Crystal  Symmetry  System  Method  Remark  Result
(001) HfTa₂Ge₂Si₄ surface  #21  13.4 Å film  DFT-PBEsol  -  work function 4.31 eV
ordered Sn₀.₂₅Ge₀.₇₅  #42  neutral Sn vacancy defect, 32-atom cell  DFT-PBEsol  -  average DOS within approximately ±0.4 eV of the Fermi level 0.258 states/eV per atom
TaWMo  -  (100) film, about 8 Å thick (on the ordered crystal's own axes), with Ti for the outermost Mo  DFT-PBEsol  -  average DOS within approximately ±0.2 eV of the Fermi level 1.010 states/eV per atom
InGaAl2O6  Cm  -  DFT (LDA)  -  cell length a 11.36 angstrom; unit-cell edge length b 2.984 angstrom; cell length c 6.178 angstrom
(001) RbSO₂F surface  #11  6.8 Å film  PBE0@PBE  -  ionisation energy 7.77 eV
CsKS  F-43m  (110) surface, 13.7 Å film  RPBE  -  surface energy per unit area 0.20 J/m^2
Sc₄AlInN₆  #65  -  PBE+rVV10L  doubtful  m_h* (harmonic average over directions) 0.358 m₀
(100) Fe₂CoNi surface  #44  3.7 Å film  PET-OMat-S (machine-learned potential)  -  surface energy per unit area 2.32 J/m^2
ZrTi4N5  Immm  (001) surface, 7.6 Å film  DFT-PBE  -  surface energy per unit area 2.61 J/m^2
(001) Sr₂AgO₄ surface  #139  12.5 Å film  DFT-PBE  doubtful  average DOS within approximately ±0.2 eV of the Fermi level 0.184 states/eV per atom
(010) ordered Ge₀.₅Si₀.₅O₂ surface  #18  4.7 Å film  MS2  doubtful: it includes the strain energy of another functional's geometry  surface energy per unit area 0.78 J/m^2
Hg2P3Cl  C2/c  (001) surface, 11.2 Å film  PET-OMAD-S (machine-learned potential)  -  surface energy per unit area 0.60 J/m^2
delafossite LaCuO2  R-3m  (11-20) surface, 3.9 Å film  DFT (LDA)  -  calculated direct band gap 2.559 eV
ordered Si₀.₁₂₅Ge₀.₈₇₅  #8  neutral Si vacancy defect, 32-atom cell, Si-rich  PET-MAD-S 1.6 (machine-learned potential)  -  formation energy 2.51 eV
rocksalt CdTe  #225  -  DFT (r2SCAN)  doubtful  average DOS within approximately ±0.4 eV of the Fermi level 0.294 states/eV per atom
(100) Ga₃As₂Sb surface  #119  8.2 Å film  DFT-PBEsol  -  surface energy per unit area 0.61 J/m^2